First-principles data

With r2SCAN, we obtain for HgCd₂STe₂ (Imm2) (-1.6% uniaxial strain along [001]) a total energy per atom referenced to zero strain of 0.609 meV per atom and an applied uniaxial stress (σ > 0 for tension) of -0.333 GPa. Calculations on chalcopyrite TlCuSe₂ (-1.5% biaxial strain in the (110) plane) with PBE+D3(BJ) yield a total energy per atom referenced to zero strain of 3.095 meV per atom and a half-trace of the in-plane stress tensor (compression negative) of -1.300 GPa. With LDA, we obtain for TiMg₂SiO₆ (R3) (+1% uniaxial strain along [0001]) a total energy per atom referenced to zero strain of 0.863 meV per atom and an applied uniaxial stress (σ > 0 for tension) of 2.856 GPa. Calculations on HfZr2TiO8 (Cmmm) (-3% biaxial strain in the (001) plane, other dimensions held) with PBE yield a total energy per atom referenced to zero strain of 33.15 meV per atom and a half-trace of the in-plane stress tensor (compression negative) of -14.90 GPa. Calculations on a sheet of SnSSe (+1.5% uniaxial strain in its plane, at right angles to a shortest lattice vector) with PET-OMat-S (machine-learned potential) yield a total energy per atom referenced to zero strain of 1.598 meV per atom and a uniaxial stress (tension positive) of 0.818 N/m. With LDA, we obtain for WGeSi (Cm) (+3% uniaxial strain along [010]) a total energy per atom referenced to zero strain of 15.70 meV per atom and an applied uniaxial stress (σ > 0 for tension) of 11.96 GPa. With PBEsol, we obtain for InAlGa₂As₃Sb (Pmm2) (-4.5% biaxial strain in the (010) plane) (remark: doubtful) a total energy per atom referenced to zero strain of 39.29 meV per atom. Calculations on Na3Cu5O4 (Cm) (-1.6% biaxial strain in the (001) plane) with PBEsol yield a total energy per atom referenced to zero strain of 1.947 meV per atom. Calculations on Cd₄SSeTe₂ (P3m1) (+1% uniaxial strain along [0001]) with Stillinger-Weber (force field) yield a total energy per atom referenced to zero strain of 0.697 meV per atom and an applied uniaxial stress (σ > 0 for tension) of 0.744 GPa. Calculations on Al₂NP (P3m1) (-0.75% biaxial strain in the (0001) plane) with PBEsol yield a total energy per atom referenced to zero strain of 1.145 meV per atom and a half-trace of the in-plane stress tensor (compression negative) of -1.591 GPa. Calculations on GaTaP (P-62m) (+0.5% uniaxial strain along [0001]) with MACE-MPA-0 (machine-learned potential) yield a total energy per atom referenced to zero strain of 0.215 meV per atom and an applied uniaxial stress (σ > 0 for tension) of 0.866 GPa. Calculations on alpha-AlF₃ (+1.5% shear strain between [1-100] and [11-20]) with optB88-vdW yield a total energy per atom referenced to zero strain of 0.563 meV per atom and a tangential stress of 1.111 GPa. With PBEsol, we obtain for pyrite-type CdS2 (Pa-3) (+3% uniaxial strain along [111]) a total energy per atom referenced to zero strain of 3.837 meV per atom and an applied uniaxial stress (σ > 0 for tension) of 2.119 GPa. Calculations on wurtzite LiCl (+0.8% uniaxial strain along [0001]) with RPBE yield a total energy per atom referenced to zero strain of 0.116 meV per atom and an applied uniaxial stress (σ > 0 for tension) of 0.197 GPa. Calculations on AlGaP₂ (P3m1) (-1% uniaxial strain along [1-100]) with PET-OMAD-S (machine-learned potential) yield a total energy per atom referenced to zero strain of 0.806 meV per atom and an applied uniaxial stress (σ > 0 for tension) of -1.216 GPa. Calculations on IrPt7 (Cmmm) (-1.5% biaxial strain in the (001) plane) with PET-OMat-S (machine-learned potential) yield a total energy per atom referenced to zero strain of 4.511 meV per atom and a half-trace of the in-plane stress tensor (compression negative) of -3.207 GPa. With PET-OMat-S (machine-learned potential), we obtain for NiAs-type AlP (+0.5% biaxial strain in the (0001) plane) a total energy per atom referenced to zero strain of 0.558 meV per atom and a half-trace of the in-plane stress tensor (compression negative) of 1.075 GPa. With PET-MAD-S 1.6 (machine-learned potential), we obtain for Si₂GeSn (R3m) (+2.4% uniaxial strain along [1-100], other dimensions held) a total energy per atom referenced to zero strain of 4.781 meV per atom and an applied uniaxial stress (σ > 0 for tension) of 2.629 GPa. Calculations on PbSr₂O₄ (Pbam) (-1.5% uniaxial strain along [100]) with PBEsol yield a total energy per atom referenced to zero strain of 1.797 meV per atom and an applied uniaxial stress (σ > 0 for tension) of -2.288 GPa. Calculations on Sn₂Si₄C₅Ge (Cm) (+6.75% shear strain between [010] and [100]) with PET-OMAD-S (machine-learned potential) yield a total energy per atom referenced to zero strain of 16.53 meV per atom and a tangential stress of 5.825 GPa. Calculations on InAlSb2 (R3m) (+1.5% biaxial strain in the (0001) plane, other dimensions held) with MACE-MPA-0 (machine-learned potential) yield a total energy per atom referenced to zero strain of 4.757 meV per atom and a half-trace of the in-plane stress tensor (compression negative) of 1.491 GPa. With SevenNet-l3i5 (machine-learned potential), we obtain for MgCd2ZnO4 (P3m1) (+2.4% biaxial strain in the (10-10) plane, other dimensions held) a total energy per atom referenced to zero strain of 12.18 meV per atom and a half-trace of the in-plane stress tensor (compression negative) of 5.255 GPa. Calculations on SnSi₃Ge₄ (Amm2) (-2.4% biaxial strain in the (010) plane) with GFN1-xTB (tight binding) yield a total energy per atom referenced to zero strain of 10.90 meV per atom and a half-trace of the in-plane stress tensor (compression negative) of -3.008 GPa. Calculations on GaIn₃Te₄ (I422) (-2.4% uniaxial strain along [001]) with MACE-MPA-0 (machine-learned potential) yield a total energy per atom referenced to zero strain of 2.778 meV per atom and an applied uniaxial stress (σ > 0 for tension) of -1.144 GPa.